DFT results

DD-r²SCANH with spin-orbit coupling gives Cu2B2Se3S [C2] a difference between the lowest direct and fundamental band gaps (E_dir − E_g) in DD-r2SCANH of 0.00 eV. DD-r²SCANH with spin-orbit coupling predicts that MgSn(BO₃)₂ [R3̄, #148] has a difference between the lowest direct and fundamental band gaps (E_dir − E_g) in DD-r2SCANH of 0.09 eV. DD-r²SCANH with spin-orbit coupling gives CuZn2InSe4 [I-42m] a difference between the lowest direct and fundamental band gaps (E_dir − E_g) in DD-r2SCANH of 0.00 eV. DD-r²SCANH with spin-orbit coupling gives beta-bismuth(III) oxide a difference between the lowest direct and fundamental band gaps (E_dir − E_g) in DD-r2SCANH of 0.00 eV.